Simulation summary

HSE predicts that wurtzite-structure Al0.75Sc0.25N with 16.7% of its cation sites occupied by Gd (stress-free, one quasi-random Al28Sc12Gd8N48 cell, single domain) (remark: the same calculation in r2SCAN+rVV10 missed its lab check) has a piezoelectric strain coefficient d33 of 22.9 pm/V, a piezoelectric strain coefficient d31 of -9.0 pm/V, a piezoelectric strain coefficient d15 of -3.6 pm/V and an effective thin-film piezoelectric constant d33,f, clamped in plane, along c of 11.67 pm/V.

HSE predicts that polar orthorhombic (Pca21) ZrO2 with Ge on 6.25% of the cation sites, with the dopants filling adjacent cation planes in turn, normal to the polar phase's c axis (stress-free, Zr30Ge2O64 cell, single domain, axis 1 the long one and 3 along the polarization as counted from fluorite) (remark: not checked against measurements; uncertain, as one strain is very soft) has a piezoelectric strain coefficient d33 of -1.1 pm/V, a piezoelectric strain coefficient d31 of -5.9 pm/V, a piezoelectric strain coefficient d32 of -4.6 pm/V, a piezoelectric strain coefficient d15 of -19.2 pm/V and a piezoelectric strain coefficient d24 of 9.9 pm/V.

r²SCAN predicts that Ca and Ti co-doped wurtzite Al0.67Sc0.33N (4.17% and 4.17% of cation sites, respectively) (stress-free, one quasi-random Al28Sc16Ti2Ca2N48 cell, single domain) (remark: the same calculation in r2SCAN+rVV10 missed its lab check) has a piezoelectric strain coefficient d33 of 24.5 pm/V, a piezoelectric strain coefficient d31 of -8.9 pm/V, a piezoelectric strain coefficient d15 of -2.5 pm/V and an effective thin-film piezoelectric constant d33,f, clamped in plane, along c of 12.69 pm/V.

r²SCAN gives wurtzite-structure Al0.75Sc0.25N with 4.17% of its cation sites occupied by La (stress-free, one quasi-random Al34Sc12La2N48 cell, single domain) (remark: the same calculation in r2SCAN+rVV10 missed its lab check) a piezoelectric strain coefficient d33 of 12.6 pm/V, a piezoelectric strain coefficient d31 of -4.9 pm/V, a piezoelectric strain coefficient d15 of -3.8 pm/V and an effective thin-film piezoelectric constant d33,f, clamped in plane, along c of 7.84 pm/V.

GGA-PBEsol predicts that wurtzite Al0.67Sc0.33N with P on 8.33% of the anion sites (stress-free, one quasi-random Al32Sc16P4N44 cell, single domain) (remark: the same calculation in r2SCAN+rVV10 missed its lab check) has a piezoelectric strain coefficient d33 of 14.8 pm/V, a piezoelectric strain coefficient d31 of -5.5 pm/V, a piezoelectric strain coefficient d15 of -2.9 pm/V and an effective thin-film piezoelectric constant d33,f, clamped in plane, along c of 9.10 pm/V.

r2SCAN+rVV10 predicts that Zn and W co-doped wurtzite GaN (25% and 8.33% of cation sites, respectively) (stress-free, one quasi-random Ga32Zn12W4N48 cell, single domain) (remark: this method missed its lab check; the gap is narrow, which makes responses unsure) has a piezoelectric strain coefficient d33 of 3.2 pm/V, a piezoelectric strain coefficient d31 of -1.5 pm/V, a piezoelectric strain coefficient d15 of -3.1 pm/V and an effective thin-film piezoelectric constant d33,f, clamped in plane, along c of 2.34 pm/V.

r²SCAN gives Mg,O-codoped wurtzite Al0.67Sc0.33N with 8.33% of the cation sites occupied by Mg and 8.33% of the anion sites by O (stress-free, one quasi-random Al28Sc16Mg4N44O4 cell, single domain) (remark: the same calculation in r2SCAN+rVV10 missed its lab check) a piezoelectric strain coefficient d33 of 31.0 pm/V, a piezoelectric strain coefficient d31 of -10.9 pm/V, a piezoelectric strain coefficient d15 of -2.2 pm/V and an effective thin-film piezoelectric constant d33,f, clamped in plane, along c of 15.54 pm/V.

GGA-PBEsol predicts that Li and Si co-doped wurtzite AlN (2.08% and 4.17% of cation sites, respectively) (stress-free, one quasi-random Al45Si2LiN48 cell, single domain) (remark: the same calculation in r2SCAN+rVV10 missed its lab check) has a piezoelectric strain coefficient d33 of 6.2 pm/V, a piezoelectric strain coefficient d31 of -2.6 pm/V, a piezoelectric strain coefficient d15 of -3.1 pm/V and an effective thin-film piezoelectric constant d33,f, clamped in plane, along c of 4.67 pm/V.

r²SCAN predicts that scandium-doped wurtzite GaN (50% of cation sites) with dopants filling consecutive basal planes in turn (stress-free, Ga24Sc24N48 cell, single domain) (remark: the same calculation in r2SCAN+rVV10 missed its lab check) has a piezoelectric strain coefficient d33 of 7.8 pm/V, a piezoelectric strain coefficient d31 of -3.3 pm/V, a piezoelectric strain coefficient d15 of -4.9 pm/V and an effective thin-film piezoelectric constant d33,f, clamped in plane, along c of 4.64 pm/V.

HSE gives vacancy-compensated In-doped Pca2₁ HfO2, In on 12.5% of cation sites and vacancies on 3.12% of O sites (stress-free, one quasi-random Hf28In4O62 cell, single domain, axis 1 the long one and 3 along the polarization as counted from fluorite) (remark: not checked against measurements) a piezoelectric strain coefficient d33 of -1.6 pm/V, a piezoelectric strain coefficient d31 of -4.4 pm/V, a piezoelectric strain coefficient d32 of -1.0 pm/V, a piezoelectric strain coefficient d15 of -3.1 pm/V, a piezoelectric strain coefficient d24 of 6.3 pm/V and an effective thin-film piezoelectric constant d33,f, clamped in plane, along c of -3.03 pm/V.

r2SCAN+rVV10 predicts that polar orthorhombic (Pca21) Hf0.5Zr0.5O2 with Y on 6.25% of the cation sites and Ta on 6.25% of the cation sites (stress-free, one quasi-random Hf14Zr14Y2Ta2O64 cell, single domain, axis 1 the long one and 3 along the polarization as counted from fluorite) (remark: not checked against measurements) has a piezoelectric strain coefficient d33 of -2.5 pm/V, a piezoelectric strain coefficient d31 of -2.8 pm/V, a piezoelectric strain coefficient d32 of -2.3 pm/V, a piezoelectric strain coefficient d15 of -2.6 pm/V, a piezoelectric strain coefficient d24 of 7.8 pm/V and an effective thin-film piezoelectric constant d33,f, clamped in plane, along c of -4.12 pm/V.

r2SCAN+rVV10 predicts that Zn and Hf co-doped wurtzite Al0.75Sc0.25N (4.17% and 4.17% of cation sites, respectively) (stress-free, one quasi-random Al32Sc12Hf2Zn2N48 cell, single domain) (remark: this method missed its lab check) has a piezoelectric strain coefficient d33 of 17.5 pm/V, a piezoelectric strain coefficient d31 of -6.5 pm/V, a piezoelectric strain coefficient d15 of -2.9 pm/V and an effective thin-film piezoelectric constant d33,f, clamped in plane, along c of 10.10 pm/V.

LDA gives wurtzite-structure AlN with 27.1% of its cation sites occupied by Sc (stress-free, one quasi-random Al35Sc13N48 cell, single domain) a piezoelectric strain coefficient d33 of 20.7 pm/V, a piezoelectric strain coefficient d31 of -7.6 pm/V, a piezoelectric strain coefficient d15 of -2.8 pm/V and an effective thin-film piezoelectric constant d33,f, clamped in plane, along c of 11.22 pm/V.

LDA predicts that wurtzite AlN with Ga on 4.17% of the cation sites and Lu on 4.17% of the cation sites (stress-free, one quasi-random Al44Ga2Lu2N48 cell, single domain) (remark: the same calculation in r2SCAN+rVV10 missed its lab check) has a piezoelectric strain coefficient d33 of 6.7 pm/V, a piezoelectric strain coefficient d31 of -2.8 pm/V, a piezoelectric strain coefficient d15 of -3.3 pm/V and an effective thin-film piezoelectric constant d33,f, clamped in plane, along c of 4.78 pm/V.

HSE predicts that Ca,O-codoped wurtzite Al0.75Sc0.25N with 4.17% of the cation sites occupied by Ca and 4.17% of the anion sites by O (stress-free, one quasi-random Al34Sc12Ca2N46O2 cell, single domain) (remark: the same calculation in r2SCAN+rVV10 missed its lab check) has a piezoelectric strain coefficient d33 of 16.1 pm/V, a piezoelectric strain coefficient d31 of -6.0 pm/V, a piezoelectric strain coefficient d15 of -2.8 pm/V and an effective thin-film piezoelectric constant d33,f, clamped in plane, along c of 9.64 pm/V.

r2SCAN+rVV10 gives Mg and Mo co-doped wurtzite AlN (6.25% and 2.08% of cation sites, respectively) (stress-free, one quasi-random Al44Mg3MoN48 cell, single domain) (remark: this method missed its lab check) a piezoelectric strain coefficient d33 of 6.6 pm/V, a piezoelectric strain coefficient d31 of -2.5 pm/V, a piezoelectric strain coefficient d15 of -2.6 pm/V and an effective thin-film piezoelectric constant d33,f, clamped in plane, along c of 4.95 pm/V.

GGA-PBEsol gives wurtzite-structure GaN with 16.7% of its cation sites occupied by Nd (stress-free, one quasi-random Ga40Nd8N48 cell, single domain) (remark: the same calculation in r2SCAN+rVV10 missed its lab check) a piezoelectric strain coefficient d33 of 6.4 pm/V, a piezoelectric strain coefficient d31 of -3.2 pm/V, a piezoelectric strain coefficient d15 of -5.8 pm/V and an effective thin-film piezoelectric constant d33,f, clamped in plane, along c of 3.94 pm/V.

r2SCAN+rVV10 gives polar orthorhombic (Pca21) Hf0.5Zr0.5O2 with Te on 12.5% of the cation sites (stress-free, one quasi-random Hf14Zr14Te4O64 cell, single domain, axis 1 the long one and 3 along the polarization as counted from fluorite) (remark: not checked against measurements; functionals disagree widely) a piezoelectric strain coefficient d33 of -0.7 pm/V and an effective thin-film piezoelectric constant d33,f, clamped in plane, along c of -2.24 pm/V.

GGA-PBEsol predicts that Sr and Ge co-doped wurtzite AlN (8.33% and 8.33% of cation sites, respectively) (stress-free, one quasi-random Al40Sr4Ge4N48 cell, single domain) (remark: the same calculation in r2SCAN+rVV10 missed its lab check) has a piezoelectric strain coefficient d33 of 6.3 pm/V, a piezoelectric strain coefficient d31 of -2.6 pm/V, a piezoelectric strain coefficient d15 of -4.7 pm/V and an effective thin-film piezoelectric constant d33,f, clamped in plane, along c of 4.54 pm/V.

r²SCAN predicts that polar orthorhombic (Pca21) HfO2 with Al on 3.12% of the cation sites and Nb on 3.12% of the cation sites (stress-free, one quasi-random Hf30AlNbO64 cell, single domain, axis 1 the long one and 3 along the polarization as counted from fluorite) (remark: not checked against measurements) has a piezoelectric strain coefficient d33 of -1.6 pm/V, a piezoelectric strain coefficient d31 of -5.7 pm/V, a piezoelectric strain coefficient d32 of -1.7 pm/V, a piezoelectric strain coefficient d15 of -4.8 pm/V, a piezoelectric strain coefficient d24 of 7.3 pm/V and an effective thin-film piezoelectric constant d33,f, clamped in plane, along c of -3.47 pm/V.

GGA-PBEsol gives wurtzite-structure ZnO with 8.33% of its cation sites occupied by Ca (stress-free, one quasi-random Zn44Ca4O48 cell, single domain) (remark: the same calculation in r2SCAN+rVV10 missed its lab check) a piezoelectric strain coefficient d33 of 16.5 pm/V, a piezoelectric strain coefficient d31 of -7.7 pm/V, a piezoelectric strain coefficient d15 of -13.3 pm/V and an effective thin-film piezoelectric constant d33,f, clamped in plane, along c of 7.54 pm/V.

LDA predicts that wurtzite-structure GaN with 25% of its cation sites occupied by Er (stress-free, one quasi-random Ga36Er12N48 cell, single domain) (remark: the same calculation in r2SCAN+rVV10 missed its lab check) has a piezoelectric strain coefficient d33 of 11.2 pm/V, a piezoelectric strain coefficient d31 of -4.9 pm/V, a piezoelectric strain coefficient d15 of -4.6 pm/V and an effective thin-film piezoelectric constant d33,f, clamped in plane, along c of 6.48 pm/V.

GGA-PBEsol predicts that wurtzite-structure Zn0.67Mg0.33O with 8.33% of its cation sites occupied by Ca (stress-free, one quasi-random Zn28Mg16Ca4O48 cell, single domain) (remark: the same calculation in r2SCAN+rVV10 missed its lab check) has a piezoelectric strain coefficient d33 of 21.4 pm/V, a piezoelectric strain coefficient d31 of -9.3 pm/V, a piezoelectric strain coefficient d15 of -11.3 pm/V and an effective thin-film piezoelectric constant d33,f, clamped in plane, along c of 9.77 pm/V.

r2SCAN+rVV10 predicts that o-HfO2:Ce (Pca2₁, 12.5% of cations) with the dopants filling successive neighbouring cation planes stacked along [010] (stress-free, Hf28Ce4O64 cell, single domain, axis 1 the long one and 3 along the polarization as counted from fluorite) (remark: not checked against measurements) has a piezoelectric strain coefficient d33 of -3.7 pm/V, a piezoelectric strain coefficient d31 of -2.2 pm/V, a piezoelectric strain coefficient d32 of -1.2 pm/V, a piezoelectric strain coefficient d15 of -1.9 pm/V, a piezoelectric strain coefficient d24 of 7.7 pm/V and an effective thin-film piezoelectric constant d33,f, clamped in plane, along c of -4.86 pm/V.

r²SCAN gives Ba/Nb co-substituted Pca2₁ ZrO2 (Ba on 3.12% of cation sites, Nb on 6.25% of cation sites) (stress-free, one quasi-random Zr29Nb2BaO64 cell, single domain, axis 1 the long one and 3 along the polarization as counted from fluorite) (remark: not checked against measurements) a piezoelectric strain coefficient d33 of -2.3 pm/V, a piezoelectric strain coefficient d31 of -7.0 pm/V, a piezoelectric strain coefficient d32 of -2.9 pm/V, a piezoelectric strain coefficient d15 of -3.9 pm/V, a piezoelectric strain coefficient d24 of 11.3 pm/V and an effective thin-film piezoelectric constant d33,f, clamped in plane, along c of -5.05 pm/V.

r²SCAN predicts that polar orthorhombic (Pca21) ZrO2 with Y on 6.25% of the cation sites and Ta on 6.25% of the cation sites (stress-free, one quasi-random Zr28Y2Ta2O64 cell, single domain, axis 1 the long one and 3 along the polarization as counted from fluorite) (remark: not checked against measurements) has a piezoelectric strain coefficient d33 of -2.0 pm/V, a piezoelectric strain coefficient d31 of -4.4 pm/V, a piezoelectric strain coefficient d32 of -2.8 pm/V, a piezoelectric strain coefficient d15 of -3.8 pm/V, a piezoelectric strain coefficient d24 of 9.1 pm/V and an effective thin-film piezoelectric constant d33,f, clamped in plane, along c of -4.13 pm/V.

r²SCAN predicts that Mg and Ti co-doped wurtzite AlN (4.17% and 4.17% of cation sites, respectively) (stress-free, one quasi-random Al44Mg2Ti2N48 cell, single domain) (remark: the same calculation in r2SCAN+rVV10 missed its lab check) has a piezoelectric strain coefficient d33 of 5.9 pm/V, a piezoelectric strain coefficient d31 of -2.3 pm/V, a piezoelectric strain coefficient d15 of -2.4 pm/V and an effective thin-film piezoelectric constant d33,f, clamped in plane, along c of 4.44 pm/V.

GGA-PBEsol gives Li and P co-doped wurtzite AlN (12.5% and 12.5% of cation sites, respectively) (stress-free, one quasi-random Al36Li6P6N48 cell, single domain) (remark: the same calculation in r2SCAN+rVV10 missed its lab check) a piezoelectric strain coefficient d33 of 10.6 pm/V, a piezoelectric strain coefficient d31 of -4.2 pm/V, a piezoelectric strain coefficient d15 of -4.3 pm/V and an effective thin-film piezoelectric constant d33,f, clamped in plane, along c of 7.12 pm/V.

r²SCAN gives HfO2:Sn (polar orthorhombic, Pca2_1) with Sn on 6.25% of cation sites and 1.56% of O sites vacant, the vacancies uncompensated (stress-free, one quasi-random Hf30Sn2O63 cell, single domain, axis 1 the long one and 3 along the polarization as counted from fluorite) (remark: not checked against measurements) a piezoelectric strain coefficient d33 of -1.4 pm/V, a piezoelectric strain coefficient d31 of -5.5 pm/V, a piezoelectric strain coefficient d32 of -2.0 pm/V, a piezoelectric strain coefficient d15 of -4.6 pm/V, a piezoelectric strain coefficient d24 of 6.2 pm/V and an effective thin-film piezoelectric constant d33,f, clamped in plane, along c of -3.35 pm/V.

r²SCAN gives vacancy-compensated Pb-doped Pca2₁ HfO2, Pb on 9.38% of cation sites and vacancies on 4.69% of O sites (stress-free, one quasi-random Hf29Pb3O61 cell, single domain, axis 1 the long one and 3 along the polarization as counted from fluorite) (remark: not checked against measurements) a piezoelectric strain coefficient d33 of -1.6 pm/V, a piezoelectric strain coefficient d31 of -6.2 pm/V, a piezoelectric strain coefficient d32 of -4.2 pm/V, a piezoelectric strain coefficient d15 of -6.5 pm/V, a piezoelectric strain coefficient d24 of 5.6 pm/V and an effective thin-film piezoelectric constant d33,f, clamped in plane, along c of -4.30 pm/V.

r²SCAN gives the polar Pca2₁ phase of ZrO2 with 6.25 cat.% La and F on 3.12% of anion sites (stress-free, one quasi-random Zr30La2O62F2 cell, single domain, axis 1 the long one and 3 along the polarization as counted from fluorite) (remark: not checked against measurements) a piezoelectric strain coefficient d33 of -2.1 pm/V, a piezoelectric strain coefficient d31 of -5.0 pm/V, a piezoelectric strain coefficient d32 of -2.1 pm/V, a piezoelectric strain coefficient d15 of -4.6 pm/V, a piezoelectric strain coefficient d24 of 10.0 pm/V and an effective thin-film piezoelectric constant d33,f, clamped in plane, along c of -4.21 pm/V.

LDA gives wurtzite-structure GaN with 4.17% of its cation sites occupied by Nd (stress-free, one quasi-random Ga46Nd2N48 cell, single domain) (remark: the same calculation in r2SCAN+rVV10 missed its lab check) a piezoelectric strain coefficient d33 of 3.4 pm/V, a piezoelectric strain coefficient d31 of -1.8 pm/V, a piezoelectric strain coefficient d15 of -4.0 pm/V and an effective thin-film piezoelectric constant d33,f, clamped in plane, along c of 2.39 pm/V.